Computed values

DFT (LDA) predicts that MoCoAl10 (space group R-3) (uniaxial [1-100] strain of -1.5%, laterally clamped) has a theoretical energy gap of 0.00 eV.
DFT-PBE gives CaPbZrTiO6 (space group Pmm2) a theoretical energy gap of 2.23 eV.
GW (G₀W₀@PBE) predicts that AuAlO2 (space group R-3m) has a theoretical energy gap of 1.57 eV.
r2SCAN0 predicts that Mg2AsI (space group P3m1) (biaxial ε∥ = -2.25%, (10-10) plane) has a theoretical energy gap of 3.33 eV.
vdW-DF-cx predicts that AgCu3O2 (space group R-3m) (P = 8 GPa) has a theoretical energy gap of 0.72 eV.
HSE06@PBE predicts that ordered Mg0.75Cd0.125Zn0.125O (space group P2/m) (biaxial ε∥ = +1%, (010) plane) has a theoretical energy gap of 4.29 eV.
SCAN gives Ru2RhNiAl4 (space group R-3m) (-3% uniaxial strain along [0001], other dimensions held) a theoretical energy gap of 0.00 eV.
DFT (r2SCAN) predicts that HfRuSi (space group F-43m) (lattice fixed to that of HfCoSi) has a theoretical energy gap of 0.00 eV.
DFT (r2SCAN) predicts that ordered Mg0.25Cd0.5Zn0.25S (space group Pmmm) (P = 9 GPa) has a theoretical energy gap of 0.69 eV.
r2SCAN+D3(BJ) gives bismuth monobromide (space group C2/m) a theoretical energy gap of 0.86 eV.
GW (G₀W₀@PBE) gives LaBiAl2O6 (space group P-3m1) a theoretical energy gap of 3.30 eV.
DFT-PBE gives MgCdZnTe3 (space group P3m1) (biaxial ε∥ = +0.5%, (0001) plane) a theoretical energy gap of 0.96 eV.